First-principles data

r²SCAN run on rhombohedral UCdO4, (0001) plane strained biaxially by +1.5% finished: me* = 3.39 m_0